[optB86b-vdW] SrMn2Bi2 (I4/mmm), at 0.5 GPa: density of states within about 0.2 eV of the Fermi energy = 0.186 states/eV per atom, maximum local spin moment = 3.626 μ_B
[optB88-vdW] Hf2SiGe (Amm2), on the lattice of Ti2SiGe: density of states within about 0.2 eV of the Fermi energy = 0.218 states/eV per atom
[DFT (PBEsol)] HfInTe2 (R-3m): density of states within about 0.2 eV of the Fermi energy = 0.543 states/eV per atom, average electron speed at the Fermi level = 6.110 10⁵ m/s, c11 = 48.34 GPa, c12 = 8.74 GPa, c13 = 15.16 GPa, c33 = 74.86 GPa
[DFT (PBEsol)] Pt7Al (Fm-3m) (remark: doubtful): density of states within about 0.2 eV of the Fermi energy = 1.079 states/eV per atom
[HSE06 hybrid DFT] AuCu I, -2% uniaxial strain along [100]: density of states within about 0.2 eV of the Fermi energy = 0.191 states/eV per atom, average electron speed at the Fermi level = 13.30 10⁵ m/s, axial stress under uniaxial loading (tensile positive) = -4.370 GPa
[HSE06 hybrid DFT] Pd3MoSe5 (R3): density of states within about 0.2 eV of the Fermi energy = 0.328 states/eV per atom
[DFT-LDA] In2B3N2Sb3 (Imm2) (remark: doubtful): density of states within about 0.2 eV of the Fermi energy = 0.299 states/eV per atom
[DFT (PBEsol)] Pt3Au2 (P-3m1), +3% biaxial strain in the (11-20) plane, other dimensions held: density of states within about 0.2 eV of the Fermi energy = 1.019 states/eV per atom, strain energy per atom = 40.92 meV/atom, average in-plane normal stress (+ tensile, − compressive) = 12.68 GPa
[BEEF-vdW] Sc2ZrN (Immm): density of states within about 0.2 eV of the Fermi energy = 0.916 states/eV per atom, average electron speed at the Fermi level = 2.664 10⁵ m/s
[HSE06 hybrid DFT] MnAl (P4/mmm), at 5 GPa: density of states within about 0.2 eV of the Fermi energy = 0.305 states/eV per atom, near-EF spin polarization = -48.29 %, maximum local spin moment = 3.810 μ_B; vs expt.: MnAl (τ, P4/mmm) at ambient pressure: ordered moment = 1.94 μB (for Mn)
[r2SCAN meta-GGA] Ti2MoSi6 (C222): density of states within about 0.2 eV of the Fermi energy = 0.268 states/eV per atom, arithmetic mean of the Voigt and Reuss shear moduli = 146.4 GPa, modulus of elasticity (Hill average) = 342.2 GPa, VRH Poisson's ratio = 0.169, vL (polycrystal) = 8.710 km/s, isotropic aggregate VS = 5.499 km/s
[DFT-LDA] InAlBSb3 (P3m1): density of states within about 0.2 eV of the Fermi energy = 0.092 states/eV per atom, arithmetic mean of the Voigt and Reuss shear moduli = 30.19 GPa, modulus of elasticity (Hill average) = 77.40 GPa, c11 = 92.69 GPa, c12 = 37.04 GPa, c13 = 34.95 GPa
[HSE03] Ta4W2Ru3 (P-3m1): density of states within about 0.2 eV of the Fermi energy = 0.728 states/eV per atom
[r2SCAN meta-GGA] beta-WB (Cmcm): density of states within about 0.2 eV of the Fermi energy = 0.374 states/eV per atom, average electron speed at the Fermi level = 6.866 10⁵ m/s
[r²SCAN+D3(BJ)] CaYC4 (Cmmm), +2% uniaxial strain along [001]: density of states within about 0.2 eV of the Fermi energy = 0.147 states/eV per atom, strain energy per atom = 2.914 meV/atom, axial stress under uniaxial loading (tensile positive) = 3.080 GPa
[HSE06 hybrid DFT] Hf4AsGeN2 (P-6m2): density of states within about 0.2 eV of the Fermi energy = 0.245 states/eV per atom
[AM05] MgIr2Ga (P4/mmm), +0.75% biaxial strain in the (100) plane: density of states within about 0.2 eV of the Fermi energy = 0.312 states/eV per atom, average electron speed at the Fermi level = 7.919 10⁵ m/s
[WC] CaCu2Al (R-3m): density of states within about 0.2 eV of the Fermi energy = 0.431 states/eV per atom, average electron speed at the Fermi level = 7.431 10⁵ m/s
[HSE06 hybrid DFT] WRu2Ir (Cmcm): density of states within about 0.2 eV of the Fermi energy = 0.331 states/eV per atom
[HSE06+D3(BJ)] La4AsPCl4 (C2/m): density of states within about 0.2 eV of the Fermi energy = 0.261 states/eV per atom
[SG4] Mo2BGe (P6_3/mmc): density of states within about 0.2 eV of the Fermi energy = 0.478 states/eV per atom
[DFT-LDA] V2In (I4/mmm): density of states within about 0.2 eV of the Fermi energy = 0.700 states/eV per atom, average electron speed at the Fermi level = 3.482 10⁵ m/s
[HSE06 hybrid DFT] TiZr3 (Pmm2): density of states within about 0.2 eV of the Fermi energy = 0.613 states/eV per atom
[HSE06 hybrid DFT] InB3Sb2As2 (Amm2), -3% biaxial strain in the (001) plane: density of states within about 0.2 eV of the Fermi energy = 0.152 states/eV per atom, strain energy per atom = 18.58 meV/atom, average in-plane normal stress (+ tensile, − compressive) = -5.290 GPa
[r2SCAN meta-GGA] L12 PtCu3, +2.4% biaxial strain in the (001) plane, other dimensions held: density of states within about 0.2 eV of the Fermi energy = 0.451 states/eV per atom, average electron speed at the Fermi level = 5.934 10⁵ m/s, strain energy per atom = 16.76 meV/atom, average in-plane normal stress (+ tensile, − compressive) = 8.424 GPa
[WC] Zr2MoMg (P4/mmm): density of states within about 0.2 eV of the Fermi energy = 0.968 states/eV per atom, average electron speed at the Fermi level = 3.174 10⁵ m/s
[DFT-LDA] NbPd (Pmma): density of states within about 0.2 eV of the Fermi energy = 0.951 states/eV per atom, average electron speed at the Fermi level = 3.736 10⁵ m/s
[HSEsol] L12 CrPd3 (Pm-3m), +6.75% shear strain between [110] and [001] (remark: not the ground state): density of states within about 0.2 eV of the Fermi energy = 0.629 states/eV per atom, near-EF spin polarization = 41.91 %, maximum local spin moment = 3.589 μ_B, strain energy per atom = -1.687 meV/atom, τ = 5.867 GPa
[r2SCAN meta-GGA] Zr6PtSb2 (P-62m), +3.6% biaxial strain in the (11-20) plane, other dimensions held: density of states within about 0.2 eV of the Fermi energy = 0.700 states/eV per atom, strain energy per atom = 45.39 meV/atom, average in-plane normal stress (+ tensile, − compressive) = 8.476 GPa
[DFT-LDA] V2Te (I4/mmm): density of states within about 0.2 eV of the Fermi energy = 1.280 states/eV per atom, average electron speed at the Fermi level = 2.778 10⁵ m/s
[LDA (VWN)] CeFeGe3 (I4mm) (remark: doubtful: the average over energy may be far from the value at the Fermi level itself, and can even change the other way): density of states within about 0.2 eV of the Fermi energy = 1.194 states/eV per atom
[DFT (PBEsol)] NiAs-type AlP, at 2 GPa: density of states within about 0.2 eV of the Fermi energy = 0.177 states/eV per atom, average electron speed at the Fermi level = 5.757 10⁵ m/s